a shorted parallel-plate capacitor made of (0001)-oriented WZ Zn$_{0.67}$Mg$_{0.33}$O and (111)-oriented, titanium-terminated TiC electrodes (8 cation planes thick, ordered alloy with zigzag chains of the rarer cation, rock-salt TiC strained to fit the film, single domain, at the interface that the polarization points toward) was studied in r2SCAN+rVV10 (remark: not checked against measurements; the electrode is strained by up to 6.1%; an interface reacted), where its areal number density of film Mg to electrode Ti contacts equals 11.0 per nm², its shortest contact distance between film Mg and electrode Ti atoms equals 3.45 Å and its average Mg–Ti contact length (Mg in the film, Ti in the electrode) equals 3.49 Å.